Computed values

| compound | symmetry | system | theory | cell volume per atom [Å³ per atom] |
|---|---|---|---|---|
| Cd4S2SeTe | P3m1, trigonal | - | PET-OMat-S+D3(BJ) (machine-learned potential) | 28.3 |
| Li2GeSe2Te | Imm2, orthorhombic | biaxially strained by +3% in the (001) plane | SevenNet-0 (machine-learned potential) | 26.7 |